Computed values

- GaN(0001) with adsorbed H, reaction GaCH3(g) → GaCH3* (adsorption of a growth species), 3/4 ML H, 1.05 nm² supercell: HSE06-D3(BJ)//r²SCAN+rVV10 (remark: not checked against measurements) energy change on adsorption ΔE -2.52 eV
- one H2O molecule on free-standing monolayer 1H-MoS2 with one S vacancy in the upper face: RPBE-D3(0) on r²SCAN+rVV10 geometries (remark: r2SCAN+rVV10 missed its lab check on the few such cases measured) adsorption energy (in its physisorption well on the upper side, negative if bound) -0.225 eV
- adsorbed S atom on CoSi2(111) with Si termination, S at its most stable site, 2.0 atoms/nm²: BEEF-vdW on rescaled rev-vdW-DF2 geometries (remark: the same calculation in rev-vdW-DF2 missed its lab check on pure metals; the thin clean slab is slightly more stable with its upper planes slid) energy change on adsorbing one sulfur atom from gaseous H2S, leaving H2 in the gas phase (negative if energy is released) -1.00 eV
- AlMe2Cl adsorbed on bare Cu(100), coverage 0.99 per nm², intact: r²SCAN+rVV10 (remark: this method missed its lab check) adsorption energy relative to ½ [AlMe2Cl]2 -0.82 eV
- single H2O molecule on freestanding graphene with a pore formed by removing one six-carbon ring and substituting N for the 6 edge atoms: RPBE-D3(0) on r²SCAN+rVV10 geometries (remark: r2SCAN+rVV10 missed its lab check on the few such cases measured) Ead at the equilibrium physisorption distance (negative means bound) -0.530 eV
- AlMe2Cl adsorbed on amorphous Si3N4 with 4.3 NH2 and 4.3 NH per nm², molecular adsorption, coverage 0.86 nm⁻²: ωB97M-V//r²SCAN+rVV10 (remark: not checked against measurements; one small patch, and a learned potential made the glass; the surface is metastable, as it has a lower form) adsorption energy relative to ½ [AlMe2Cl]2 -1.31 eV
- AlMe2Cl adsorbed on α-cristobalite SiO2(101) with 4.9 Cl per nm², coverage 0.61 per nm², intact: ωB97M-V//r²SCAN+rVV10 (remark: not checked against measurements; at best metastable, as a reacted form is lower in r2SCAN+rVV10) adsorption energy relative to ½ [AlMe2Cl]2 0.15 eV
- AlMe2Cl adsorbed on fluorinated α-Al2O3(0001), with 5.1 terminal F and 5.1 bridging F per nm², molecular adsorption, coverage 0.73 nm⁻²: r²SCAN+rVV10 (remark: not checked against measurements) adsorption energy relative to ½ [AlMe2Cl]2 -1.05 eV
- one He atom on free-standing monolayer h-BN with a four-atom hole (one N and its three neighbours) whose 6 rim atoms each carry one H: rev-vdW-DF2 on r²SCAN+rVV10 geometries (remark: r2SCAN+rVV10 missed its lab check on the few such cases measured) Ead at the equilibrium physisorption distance (negative means bound) -0.021 eV
- AlMe2Cl adsorbed on amorphous HfO2 with 6.7 OH per nm², molecular adsorption, coverage 0.84 nm⁻²: ωB97M-V//r²SCAN+rVV10 (remark: not checked against measurements; one small patch, and a learned potential made the glass) adsorption energy relative to ½ [AlMe2Cl]2 -1.44 eV
- AlMe3 adsorbed on a free monolayer of h-BN, molecular adsorption, coverage 0.74 nm⁻²: rev-vdW-DF2//r²SCAN+rVV10 (remark: not checked against measurements) adsorption energy referenced to ½ (AlMe3)2 -0.08 eV
- AlMe2Cl adsorbed on fluorinated rutile TiO2(110), with 5.2 terminal F and 5.2 bridging F per nm², coverage 0.87 per nm², intact: r²SCAN+rVV10 (remark: not checked against measurements; the gap nearly closes, so it's sensitive to the cell and method; depends on the slab's thickness; the surface is metastable, as it has a lower form; at best metastable, as a reacted form is lower in r2SCAN+rVV10) adsorption energy relative to ½ [AlMe2Cl]2 -0.44 eV
- AlCl3 adsorbed on AlN(10-10), with one NH2 on each top Al and one H on each top N, coverage 1.08 per nm², intact: RPBE-D3//r²SCAN+rVV10 (remark: not checked against measurements) adsorption energy with respect to 1/2 Al2Cl6(g) -1.62 eV
- Cl(ads) on the Pt (111) facet, Cl at its most stable site, 2.1 atoms/nm²: r²SCAN+rVV10 on rescaled rev-vdW-DF2 geometries (remark: the same calculation in rev-vdW-DF2 missed its lab check on pure metals) adsorption energy (Cl taken from gaseous HCl minus ½ H2, negative if exothermic) -0.66 eV
- AlMe3 adsorbed on Si(111) with one F on each top Si atom, molecular adsorption, coverage 0.87 nm⁻²: r²SCAN+rVV10 (remark: not checked against measurements; an idealized termination) adsorption energy referenced to ½ (AlMe3)2 0.18 eV
- adsorbed Si atom on RuAl(100) with Al termination, Si at its most stable site, 1.4 atoms/nm²: rev-vdW-DF2 (remark: this method missed its lab check on pure metals) adsorption energy (Si taken from solid Si, negative if exothermic) 0.15 eV
- atomic C on the Si-terminated tetragonal WSi2(112) surface, C at its most stable site, 1.2 atoms/nm²: rev-vdW-DF2 (remark: this method missed its lab check on pure metals) Ead for CH4(g) → C(ad) + 2 H2(g) (Ead < 0 exothermic) 2.13 eV
- H-capped (2×2) InP(001), reaction GaCl(g) → GaCl* (adsorption of a growth species), one H on each dimer, 1.39 nm² cell: HSE06-D3(BJ)//r²SCAN+rVV10 (remark: not checked against measurements) adsorption energy (negative if bound) -1.05 eV
- TMA adsorbed on Ge(100)-(2×1) with one H on each dimer atom, molecular adsorption, coverage 0.78 nm⁻²: r²SCAN+rVV10 (remark: not checked against measurements) adsorption energy referenced to ½ (AlMe3)2 -0.02 eV
- AlCl3 adsorption on fluorinated bixbyite In2O3(111), bridging F coverage 3.4 nm⁻², molecular adsorption, coverage 0.56 nm⁻²: r²SCAN+rVV10 in VASP (remark: not checked against measurements; a bond of the surface opens) adsorption energy with respect to 1/2 Al2Cl6(g) -2.14 eV
- AlCl3 on clean TiC(100), molecular adsorption, coverage 0.82 nm⁻²: r²SCAN+rVV10 (remark: this method missed its lab check) adsorption energy with respect to 1/2 Al2Cl6(g) -1.85 eV
- AlMe3 adsorbed on Si0.5Ge0.5(100)-(2×1), with one Cl on each dimer atom, coverage 0.82 per nm², intact: r²SCAN+rVV10 in VASP (remark: not checked against measurements; one random arrangement of the alloy; at best metastable, as a reacted form is lower in r2SCAN+rVV10) adsorption energy referenced to ½ (AlMe3)2 0.14 eV
- atomic P on the Al-terminated γ-TiAl(110) surface, indices of the four-atom cell, 1.5 P atoms/nm², most stable site: r²SCAN+rVV10 on rescaled rev-vdW-DF2 geometries (remark: the same calculation in rev-vdW-DF2 missed its lab check on pure metals; the slab may have a lower magnetic state) reaction energy ΔE of PH3(g) → P(ads) + 3/2 H2(g) (ΔE < 0 exothermic) -1.45 eV
- clean GaAs (111)B substrate with the (2×2) surface structure, reaction InCH3(g) → InCH3* (adsorption of a growth species), surface cell area 1.66 nm²: HSE06-D3(BJ)//r²SCAN+rVV10 (remark: not checked against measurements; a bond of the slab itself opens) energy change on adsorption ΔE -2.00 eV